Calculated properties

* RbPdF6 (space group R-3m): PBEsol+DMFT largest paramagnetic-state d-shell local moment at long times 0.746 μ_B, instantaneous d-shell moment (maximum over sites) 1.391 μ_B
* α-NbPd3: PBEsol+DMFT largest paramagnetic-state d-shell local moment at long times 0.197 μ_B, instantaneous d-shell moment (maximum over sites) 1.772 μ_B, quasiparticle mass renormalisation 1.154
* calcium manganese selenide Ca5MnSe6 (space group C2/m, No. 12): PBEsol+DMFT largest paramagnetic-state d-shell local moment at long times 4.854 μ_B, instantaneous d-shell moment (maximum over sites) 4.869 μ_B
* Ru3Ni2Co2 (space group C2/m): PBEsol+DMFT largest paramagnetic-state d-shell local moment at long times 0.562 μ_B, instantaneous d-shell moment (maximum over sites) 1.592 μ_B, quasiparticle mass renormalisation 1.640